{"compound": "PbSnSTe", "space_group": "P-1", "method": "DFT-PBEsol", "a [Å]": 4.292, "lattice parameter b [Å]": 7.456, "c lattice constant [Å]": 7.471}
{"compound": "Ni₂Si₄Ti₃", "space_group": "C2/m, no. 12", "system": "iron-for-nickel substitution (Fe_Ni), on 1 of 8 sublattice sites", "method": "DFT (r2SCAN)", "a [Å]": 9.431, "lattice parameter b [Å]": 3.803, "c lattice constant [Å]": 7.280, "average bond length at the dopant site (4 nearest neighbors) [Å]": 2.235, "volume change per atom [%]": 0.330}
{"compound": "AlGa₂P₃", "space_group": "Pm, no. 6", "system": "cadmium-for-aluminum substitution (Cd_Al) (site 1 of 2), on 1 of 4 sublattice sites", "method": "DFT (r2SCAN)", "a [Å]": 6.703, "lattice parameter b [Å]": 3.871, "c lattice constant [Å]": 9.570, "average bond length at the dopant site (4 nearest neighbors) [Å]": 2.502, "volume change per atom [%]": 1.626}
{"compound": "rocksalt AsIn", "system": "silicon-for-indium substitution (Si_In), 25% Si substitution", "method": "DFT (r2SCAN)", "a [Å]": 5.692, "average bond length at the dopant site (6 nearest neighbors) [Å]": 2.895, "volume change per atom [%]": 0.273}
{"compound": "ordered CdS₀.₂Te₀.₈", "space_group": "Cm, no. 8", "system": "antimony-for-tellurium substitution (Sb_Te) (site 2 of 2), on 1 of 12 sublattice sites", "method": "DFT (r2SCAN)", "a [Å]": 7.836, "lattice parameter b [Å]": 22.73, "c lattice constant [Å]": 4.522, "average bond length at the dopant site (4 nearest neighbors) [Å]": 2.763, "volume change per atom [%]": -0.195}
{"compound": "Ge₆S₃Se₂Te", "space_group": "Cm, no. 8", "system": "aluminum-for-germanium substitution (Al_Ge) (next to 4 S, 1 Se and 1 Te), 8.33% Al substitution", "method": "DFT-PBEsol", "a [Å]": 12.70, "lattice parameter b [Å]": 3.873, "c lattice constant [Å]": 11.18, "average bond length at the dopant site (6 nearest neighbors) [Å]": 2.613, "volume change per atom [%]": -1.280}
{"compound": "Mg₃O₇Zn₄", "space_group": "Imm2, no. 44", "system": "lanthanum-for-magnesium substitution (La_Mg) (site 2 of 2), on 1 of 6 sublattice sites", "method": "DFT (r2SCAN)", "a [Å]": 3.304, "lattice parameter b [Å]": 23.17, "c lattice constant [Å]": 4.563, "average bond length at the dopant site (4 nearest neighbors) [Å]": 2.283, "volume change per atom [%]": 5.681}
{"compound": "HgPbSSe", "space_group": "P3m1, no. 156", "method": "DFT (r2SCAN)", "a [Å]": 4.291, "c lattice constant [Å]": 7.173}
{"compound": "B₅Fe₁₂Si", "space_group": "Immm, no. 71", "method": "DFT (r2SCAN)", "a [Å]": 6.553, "lattice parameter b [Å]": 6.831, "c lattice constant [Å]": 7.776}
{"compound": "As₄Fe", "space_group": "C2/m, no. 12", "system": "carbon-for-arsenic substitution (C_As) (next to 3 As and 1 Fe), on 1 of 24 sublattice sites", "method": "DFT (r2SCAN)", "a [Å]": 10.21, "lattice parameter b [Å]": 3.677, "c lattice constant [Å]": 4.957, "average bond length at the dopant site (4 nearest neighbors) [Å]": 2.143, "volume change per atom [%]": -3.058}
{"compound": "ordered PtS₀.₅Se₁.₅", "space_group": "P3m1, no. 156", "system": "antimony-for-platinum substitution (Sb_Pt) (next to 3 S and 3 Se), on 1 of 8 sublattice sites", "method": "r²SCAN+rVV10", "a [Å]": 3.698, "c lattice constant [Å]": 10.75, "average bond length at the dopant site (6 nearest neighbors) [Å]": 2.653, "volume change per atom [%]": 2.784}
{"compound": "Co₂HfSi₂", "space_group": "I4/mmm, no. 139", "system": "bismuth-for-silicon substitution (Bi_Si), 10% Bi substitution", "method": "DFT-PBEsol", "a [Å]": 3.733, "c lattice constant [Å]": 9.729, "average bond length at the dopant site (5 nearest neighbors) [Å]": 2.482, "volume change per atom [%]": 4.483}
{"compound": "ordered HfS₀.₅Se₁.₂₅Te₀.₂₅", "space_group": "Pm, no. 6", "system": "antimony-for-selenium substitution (Sb_Se) (site 4 of 5), on 1 of 20 sublattice sites", "method": "r²SCAN+D3(BJ)", "a [Å]": 6.487, "lattice parameter b [Å]": 3.738, "c lattice constant [Å]": 12.58, "average bond length at the dopant site (3 nearest neighbors) [Å]": 2.894, "volume change per atom [%]": -0.288}
{"compound": "Y2ScAu", "space_group": "Imm2", "method": "DFT (r2SCAN)", "a [Å]": 3.620, "lattice parameter b [Å]": 5.175, "c lattice constant [Å]": 11.11, "crystallographic density Dx [g cm⁻³]": 6.699, "⟨dNN⟩ [Å]": 2.952, "minimum atomic pair distance r_min [Å]": 2.798}
{"compound": "As₆BGa₅", "space_group": "Cm, no. 8", "method": "DFT (r2SCAN)", "a [Å]": 20.28, "lattice parameter b [Å]": 3.907, "c lattice constant [Å]": 6.782}
{"compound": "CaIrLa₂", "space_group": "R3̄m, no. 166", "method": "DFT-PBEsol", "a [Å]": 4.136, "c lattice constant [Å]": 29.02, "crystallographic density Dx [g cm⁻³]": 5.911, "⟨dNN⟩ [Å]": 3.144, "minimum atomic pair distance r_min [Å]": 2.830}
{"compound": "AlCuMoNi", "space_group": "P4mm, no. 99", "method": "DFT-PBEsol", "a [Å]": 2.706, "c lattice constant [Å]": 6.872}
{"compound": "PdTe₂", "space_group": "P3̄m1, no. 164", "method": "DFT (r2SCAN)", "a [Å]": 4.070, "c lattice constant [Å]": 5.221, "measured": "a = 4.03, c = 5.12 Å (CdI2 type (C6))"}
{"compound": "CuPt₇", "space_group": "Fm3̄m, no. 225", "system": "silver-for-copper substitution (Ag_Cu), on 1 of 4 sublattice sites", "method": "DFT-PBEsol", "a [Å]": 7.785, "average bond length at the dopant site (12 nearest neighbors) [Å]": 2.793, "volume change per atom [%]": 0.871}
{"compound": "Al₉Cr₁₇Si", "space_group": "I4mm, no. 107", "method": "DFT (r2SCAN)", "a [Å]": 8.784, "c lattice constant [Å]": 8.649}
{"compound": "Sc2ZrZn", "space_group": "P4/mmm", "method": "DFT (r2SCAN)", "a [Å]": 3.239, "c lattice constant [Å]": 8.081}
{"compound": "rhombohedral Al₄C₃", "system": "antimony-for-carbon substitution (Sb_C) (5-fold site), on 1 of 27 sublattice sites", "method": "DFT (r2SCAN)", "a [Å]": 3.380, "c lattice constant [Å]": 25.30, "average bond length at the dopant site (5 nearest neighbors) [Å]": 2.442, "volume change per atom [%]": 3.964}
{"compound": "Pd12AuBi3", "space_group": "P4/mmm", "system": "Zn substituting for Pd (site 2 of 5), 1 in 24", "method": "DFT (r2SCAN)", "a [Å]": 4.115, "c lattice constant [Å]": 15.91, "average bond length at the dopant site (12 nearest neighbors) [Å]": 2.849, "volume change per atom [%]": 0.218}
{"compound": "TaW2Mo5", "space_group": "I4/mmm", "system": "V substituting for W, 1 in 8", "method": "DFT (r2SCAN)", "a [Å]": 6.331, "c lattice constant [Å]": 6.327, "average bond length at the dopant site (8 nearest neighbors) [Å]": 2.730, "volume change per atom [%]": -0.490}
{"compound": "Cd2HgSeTe2", "space_group": "C2", "system": "Sb substituting for Te, 1 in 8", "method": "DFT (r2SCAN)", "a [Å]": 7.590, "lattice parameter b [Å]": 4.482, "c lattice constant [Å]": 10.38, "average bond length at the dopant site (4 nearest neighbors) [Å]": 2.844, "volume change per atom [%]": -1.099}
{"compound": "Co2Cu2Ni3", "space_group": "P-1", "method": "DFT-PBEsol", "a [Å]": 3.482, "lattice parameter b [Å]": 4.265, "c lattice constant [Å]": 5.551, "crystallographic density Dx [g cm⁻³]": 9.387, "⟨dNN⟩ [Å]": 2.433, "mean nearest-neighbour (NN) distance of copper for a coordination number of 12 [Å]": 2.472}
{"compound": "B₄Ti₃", "space_group": "C2/m, no. 12", "system": "aluminum-for-boron substitution (Al_B) (3-fold site), on 1 of 20 sublattice sites", "method": "DFT (r2SCAN)", "a [Å]": 4.498, "lattice parameter b [Å]": 13.88, "c lattice constant [Å]": 3.069, "average bond length at the dopant site (3 nearest neighbors) [Å]": 2.000, "volume change per atom [%]": 3.442}
{"compound": "S₆SnTiZr", "system": "antimony-for-sulfur substitution (Sb_S) (site 1 of 2) in a sheet, on 1 of 24 sublattice sites", "method": "DFT (r2SCAN)", "a [Å]": 6.322, "thickness t measured between outermost atomic centres [Å]": 3.789, "average bond length at the dopant site (3 nearest neighbors) [Å]": 2.590, "change in the in-plane area per atom [%]": 2.895}
{"compound": "WIr2Rh", "space_group": "Amm2", "system": "Ag substituting for Ir (site 2 of 3), 1 in 16", "method": "DFT (r2SCAN)", "a [Å]": 4.392, "lattice parameter b [Å]": 5.504, "c lattice constant [Å]": 9.518, "average bond length at the dopant site (12 nearest neighbors) [Å]": 2.761, "volume change per atom [%]": 0.503}
{"compound": "Pb₅S₂SnTe₄", "space_group": "Pm, no. 6", "system": "antimony-for-lead substitution (Sb_Pb) (site 3 of 5), on 1 of 10 sublattice sites", "method": "DFT (r2SCAN)", "a [Å]": 7.668, "lattice parameter b [Å]": 4.497, "c lattice constant [Å]": 11.08, "average bond length at the dopant site (6 nearest neighbors) [Å]": 3.136, "volume change per atom [%]": -0.369}
{"compound": "ordered CuBS₀.₅Se₁.₅", "space_group": "C2, no. 5", "system": "arsenic-for-sulfur substitution (As_S), on 1 of 4 sublattice sites", "method": "DFT (r2SCAN)", "a [Å]": 10.83, "lattice parameter b [Å]": 5.288, "c lattice constant [Å]": 5.182, "average bond length at the dopant site (2 nearest neighbors) [Å]": 2.048, "volume change per atom [%]": 1.175}
{"compound": "C₅HfNb₃W", "space_group": "R3m, no. 160", "system": "zirconium-for-tungsten substitution (Zr_W), on 1 of 4 sublattice sites", "method": "DFT (r2SCAN)", "a [Å]": 3.186, "c lattice constant [Å]": 38.96, "average bond length at the dopant site (6 nearest neighbors) [Å]": 2.266, "volume change per atom [%]": 1.190}